Ni2H3 (P-3m1) was studied in DFT (r2SCAN), where its volume per atom equals 5.8 Å3/atom.
Within DFT (r2SCAN), TiVH4 (P4/mmm, tetragonal) is found to have a formation energy of -0.41 eV/atom.
TaNbO4Br2 (Pm, monoclinic) was studied in DFT (r2SCAN), where its electron effective mass m* equals 0.70 m_e.
Within G₀W₀@r2SCAN, NaAlP2S6 (Fdd2, orthorhombic) is found to have a G0W0-corrected r2SCAN minimum direct band gap of 4.59 eV and a minimum direct gap minus fundamental gap from G0W0 on top of r2SCAN of 0.06 eV.
Li3AgCr2O8 (C2/m, monoclinic) was studied in DFT (r2SCAN), where its calculated density equals 3.70 g/cm3, its ΔE vs. competing phases equals 27 meV per atom and its cohesive energy equals 4.54 eV/atom.
K2Zn2O(SO4)2 (I4, tetragonal) was studied in r2SCAN+rVV10, where its calculated density equals 2.99 g/cm3, its ΔE vs. competing phases equals 62 meV per atom and its cohesive energy equals 4.26 eV/atom.
Within r2SCAN+U, Cu2NiSiO5 (C2/m, monoclinic) is found to have a volume per atom of 11.2 Å3/atom.
NdScNi4 (F-43m) was studied in PBEsol, Reuss's bound at 300 K, where its PBEsol Reuss bulk modulus KR at 300 K equals 131 GPa.